DFT results

Formula; Space group; Case; Theory; Remark; Result
amorphous HfO2 with 6.7 OH per nm²; -; "surface O atom (bonded to H and Hf, and to Al of the adsorbate; donating an H bond to O; 1.3 Å below the adsorbate-free surface's top heavy atom) beside intact adsorbed AlEt3, coverage 0.84 per nm²"; r2SCAN+rVV10; one small patch, and a learned potential made the glass; "O–H bond length 0.99 Å; O–Hf bond length 2.09 Å; r(O_surf–Al_ads) 1.89 Å; donated H-bond length (H···O) 1.80 Å"
cubic cobalt silicide CoSi(100) surface; P2_13; outer planes as cut: Co/Si/CoSi/Co at depths of 0.0/0.1/0.9/2.2 Å; r2SCAN+rVV10//rev-vdW-DF2; not checked against measurements; surface energy per unit area 2.33 J/m2
an isolated pair of neutral Ti and Ru atoms; -; lowest electronic state found, relative to the separate atoms; scalar-relativistic ωB97M-V; not checked against measurements; "potential energy of interaction with the atoms 1.2 Å apart 30.29 eV; potential energy of interaction with the atoms 1.3 Å apart 14.94 eV; potential energy of interaction with the atoms 1.4 Å apart 5.824 eV; potential energy of interaction with the atoms 1.5 Å apart 0.670 eV; potential energy of interaction with the atoms 1.6 Å apart -2.017 eV"
cubic palladium sulfide Pd16S7; I-43m; r²SCAN geometry; PBEsol + Boltzmann transport with a constant relaxation time; the same calculation in r2SCAN missed its lab check on Hall coefficients for a constant mean free path; ordinary RH at 295 K (low-field limit, negative if electron-like) 14.7 ×10⁻¹⁰ m³/C
Rh(C2H4)F5(ads) → RhF5(ads) + C2H4(ads) on mixed-terminated (Al/Rh) RhAl(110); -; -; harmonic transition-state theory on rev-vdW-DF2; "this method missed its lab check on barriers; only an estimate, as no saddle converged; further bonds break past the saddle"; "decadic logarithm of the forward rate coefficient in s⁻¹ at 200 °C 3.2; decadic logarithm of the forward rate coefficient in s⁻¹ at 300 °C 5.1; decadic logarithm of the forward rate coefficient in s⁻¹ at 400 °C 6.5; log10 of the reverse rate constant in s⁻¹ at 300 °C, per site at unit coverages -6.8"
hexagonal N4Si3; P6_3/m; β-Si3N4 type, [2-1-13] tension, other stress components relaxed; r2SCAN; this method missed its lab check; "tensile σ_ideal (first true-stress peak) 49.0 GPa; ideal strength to Young's modulus ratio 0.156"
gas-phase ion-pair formation e⁻ + Hf(NH2)(NMe2)2 → Hf(NH2)(NMe2)⁺ + NMe2⁻ + e⁻; -; -; B2GP-PLYP-D3(BJ)//ωB97X-D3(BJ); not checked against measurements; thermochemical threshold at 0 K 9.34 eV
methylated silica glass (SiCOH) with three Si atoms for every two methyl groups (simulation cell Si27C18O45H54); -; one CO2 molecule, most stable site in a single supercell, center 2.54 Å from the nearest unperturbed host atom, shortest guest–host distance d(O–H) = 2.63 Å; r2SCAN on r2SCAN+rVV10 geometries; "not checked against measurements; the glass is a bond-switching model"; dissolution energy (referenced to the free gas, negative if favorable) -0.21 eV
hydroxylated α-cristobalite SiO2(101) (single silanols, 4.9 OH/nm²); -; "band of the C-C stretch of CH bonded to two C (mixed with the bend of CH bonded to two C; the 2nd highest in wavenumber of 4 such; one mode per cell) at the reacting site after the step O-H* + SiPh(OMe)3 → O-SiPh(OMe)2* + MeOH, A_cell = 1.6 nm²"; r2SCAN+rVV10; "not checked against measurements; the product may have lower forms"; out-of-plane IR intensity per cell 0.4 km/mol
gaseous NbH; -; name: niobium monohydride; CCSD(T)//ωB97X-D3(BJ); "not checked against measurements; a ground state's spin is unsure"; "EA_ad 0.84 eV; vertical detachment energy of the anion 0.84 eV"
reaction CpH* → (Cp)* + H* on Al-terminated θ-CuAl2(001); -; -; r2SCAN+rVV10//rev-vdW-DF2; not checked against measurements; ΔrE for separately adsorbed species 0.64 eV
wurtzite GaN; -; interstitial Cu atom (Cu_i), charge state +1, free-carrier scattering neglected, defect concentration 1 × 10²⁰ cm⁻³, T = 300 K, RTA; PBEsol (partly with r2SCAN force constants) + T-matrix and Boltzmann transport; "the same calculation in r2SCAN missed its lab check on dopants that give free carriers; the defect's scattering is probably a little low"; "50% accumulation frequency of the lattice thermal conductivity 1.9 THz; phonon mean free path (MFP) at which cumulative κ reaches 50% of the total 930 nm"
cubic Cu-Au compound Cu3Au; Pm-3m; 1/6[11-2](111) slip, slip between atomic layers 2.09 Å apart, 3% compression along the plane normal, energies as enthalpies at fixed normal stress; LDA on r2SCAN geometries; not checked against measurements; "γus (normal relaxation only) 274 mJ/m²; generalised stacking fault energy at complete slip, with relaxation restricted to the normal direction 226 mJ/m²"
hexagonal Ru; P6_3/mmc; decohesion at a (0001) layer of scandium atoms substituting for ruthenium, Γ_Sc = 3.95 nm⁻² (1 per 4 primitive 2D cells), cell charge q = 0, cleaved between atomic planes spaced by 2.13 Å; r2SCAN; not checked against measurements; "change in work of separation per Sc solute atom vs. the undoped crystal, without surface relaxation -0.81 eV; σ_max of the rigid traction–separation curve 35.0 GPa; change in peak cohesive stress (σ_max − σ_max,pure)/σ_max,pure -11.7 %"
an isolated pair of neutral Cs and Pt atoms; -; lowest electronic state found, spin-unrestricted; scalar-relativistic r2SCAN; -; "⟨S**2⟩ at r = 0.4 Å 3.76; ⟨S**2⟩ at r = 0.45 Å 3.76; ⟨S**2⟩ at r = 0.5 Å 3.76; ⟨S**2⟩ at r = 0.6 Å 3.76; ⟨S**2⟩ at r = 0.7 Å 3.76; ⟨S**2⟩ at r = 0.8 Å 3.76"
bond cleavage in Ta(NH)Cl3* yielding Ta(NH)Cl2* + Cl* on ε-TaN(10-11) terminated by N atoms; -; -; r2SCAN+rVV10//rev-vdW-DF2; "the same calculation in rev-vdW-DF2 missed its lab check; no saddle, as the path falls straight to the products; the top lies below the separated reactants or products"; peak energy of the proposed reaction pathway with respect to the adsorbed reactant -0.02 eV
hydroxylated α-Al2O3(0001) surface (15.3 bridging OH nm⁻²); -; reaction OH* + CF3COOH → O2CCF3* + H2O (surface group's replacement), lateral cell area of 1.37 nm²; r2SCAN+rVV10; -; length of the newly formed Al-O bond in the product 1.90 Å
B32 AlLi; -; r²SCAN geometry; HSE06 + Boltzmann transport with a constant mean free path; "the same calculation in r2SCAN missed its lab check; the mean Hall coefficient's sign depends on the scattering that is assumed"; ordinary RH at 295 K (low-field limit, negative if electron-like) 1.20 ×10⁻¹⁰ m³/C
hydroxylated m-ZrO2(-111) slab carrying 4.5 bridging OH per nm²; -; (dimethylamino)trimethylsilane adsorbed, lateral cell area 1.33 nm², under 10 Pa of gas; transition-state theory on rev-vdW-DF2//r2SCAN+rVV10; "not checked against measurements; includes a rearrangement of the surface"; log10 θeq of the intact molecule at 250 °C, neglecting reactions -7.1
Ge(100)-(2×1), with one OH and one H on each dimer, and every OH on the same side of the row; -; band of the O-H stretch of OH bonded to Ge (4 modes per cell) at the reacting site before the step O-H* + SiMe3(NMe2) → O-SiMe3* + HNMe2, 1.3 nm² cell; r2SCAN+rVV10; -; "harmonic vibrational frequency (intensity-weighted average) 3758 1/cm; band position with Morse anharmonic correction 3570 1/cm; harmonic vibrational frequency upon H-to-D isotopic substitution 2736 1/cm"
reduced-density amorphous InGaZnO4 (ρ = 5.53 g cm⁻³); -; Zn atom (bonded to 4 O at 1.89 to 2.02 Å), no defects, quench #7; LAK on r2SCAN geometries; "such values missed their lab check; a learned potential made the glass"; zinc-67 quadrupolar coupling C_Q 31.0 MHz
gas-phase silyl group transfer between MoF5 and SiH4 producing Mo(SiH3)F4 and HF; -; -; ωB97M-V//ωB97X-D3(BJ); -; "quantum tunnelling correction factor at 100 °C from the Eckart model for the highest transition state 2; quantum tunnelling correction factor at 200 °C from the Eckart model for the highest transition state 1.5; quantum tunnelling correction factor at 300 °C from the Eckart model for the highest transition state 1.3; quantum tunnelling correction factor at 400 °C from the Eckart model for the highest transition state 1.2"
Mo(Ti) Σ3 (112)/[1-10] symmetric tilt grain boundary, bcc Mo host with Ti at the boundary; -; most compressed Mo substitutional site, solute coverage 1/0.73 nm⁻²; r2SCAN; this method missed its lab check; impurity segregation energy with respect to the substitutional position in bulk Mo (negative = attractive) 0.17 eV
amorphous indium gallium zinc oxide with an atomic ratio of In:Ga:Zn = 3:1:2; -; Zn atom (bonded to 5 O at 1.95 to 2.12 Å), no defects, quench #4; HSE06 on r2SCAN geometries; "such values missed their lab check; a learned potential made the glass"; zinc-67 quadrupolar coupling C_Q -19.7 MHz